{"formula": "tetragonal La2Ni3RhAs4", "sg": "P-4m2, no. 115", "xc": "DFT-r2SCAN", "distance to the convex hull [meV/atom]": 25}
{"formula": "trigonal BaBiSbO6", "sg": "P-31c, no. 163", "case": "La atom occupying a Ba lattice site, in equilibrium with the phases into which the crystal would decompose", "xc": "r²SCAN with HSE06 band edges", "remark": "further charges may be stable", "defect formation energy with EF halfway between the VBM and CBM [eV]": 0.24}
{"formula": "AuSO4", "sg": "C2/c", "case": "197Au Mössbauer spectrum", "xc": "DFT-r2SCAN", "QS(Au) [mm/s]": -0.82, "electric field gradient Vzz at Au [×10²¹ V/m²]": -7.38, "electric field gradient asymmetry η at the gold nucleus": 0.52}
{"formula": "hexagonal Hf3PtAu2Zn3", "sg": "P-62m, no. 189", "xc": "DFT-r2SCAN", "electric field gradient asymmetry η at the hafnium nucleus": 0.87, "electric field gradient Vzz at Pt [×10²¹ V/m²]": 13.7, "electric field gradient asymmetry η at the platinum nucleus": 0.00}